Computed values

At the TPSS level, Nb3Rh (Fm-3m) (remark: doubtful) shows an average band velocity magnitude at E_F of 3.362 10⁵ m/s. At the HSE06 hybrid DFT level, MgAg2Sn (P4/mmm, #123) (remark: doubtful) shows an average band velocity magnitude at E_F of 11.76 10⁵ m/s. At the HSE06 hybrid DFT level, Zr3Te (Pm-3m, #221) (on the lattice of Ti3Te) (remark: doubtful) shows an average band velocity magnitude at E_F of 4.769 10⁵ m/s. According to DFT (PBEsol), ScNb2Si (P4/mmm) (on the lattice of ScNb2Al) (remark: doubtful) has an average band velocity magnitude at E_F of 2.866 10⁵ m/s. At the MS-B86bl level, Sr2PtZn (P4/mmm) (remark: doubtful) shows an average band velocity magnitude at E_F of 5.533 10⁵ m/s. At the optB86b-vdW level, TaAgGa2 (P4/mmm, #123) (remark: doubtful) shows an average band velocity magnitude at E_F of 6.039 10⁵ m/s. According to HSEsol, Ag2AuIn (F-43m, #216) (remark: doubtful) has an average band velocity magnitude at E_F of 15.27 10⁵ m/s. According to TM, In2SbSe (P4/mmm, #123) (remark: doubtful) has an average band velocity magnitude at E_F of 9.801 10⁵ m/s. At the DFT (PBEsol) level, PdCuGa2 (P4/mmm) (on the lattice of PdCuAl2) (remark: doubtful) shows an average band velocity magnitude at E_F of 10.50 10⁵ m/s. At the DFT-LDA level, TiRhPtAl (I-4m2) shows an average band velocity magnitude at E_F of 2.710 10⁵ m/s. According to r2SCAN+rVV10, NiAs-type TiSe (-2% biaxial strain in the (11-20) plane) (remark: doubtful) has an average band velocity magnitude at E_F of 2.454 10⁵ m/s. At the HSE06 hybrid DFT level, TiAl3 (Pmmm, #47) (remark: doubtful) shows an average band velocity magnitude at E_F of 5.503 10⁵ m/s.